DFT results

Q: What does r2SCAN+rVV10 give for Pt_2 adsorbed on NH-for-N substituted TiN(111) (the next N layer fully replaced by NH) (most stable 3D or vertical isomer) (remark: an idealized termination)?
A: The shortest Pt-Pt distance within the cluster is 2.36 Å, the shortest distance to a surface H atom is 2.01 Å, the net Bader charge on the cluster is -0.49 e, the net Hirshfeld spin moment on the cluster is 1.1 μB and the adhesion energy against the free cluster frozen in this shape (positive if bound) is 2.37 eV.